## Sr2Si5N8 [Pmn21]
DFT (r2SCAN) results
remark: signs depend on the cell's orientation
Pockels coefficient (r51): -0.06 pm/V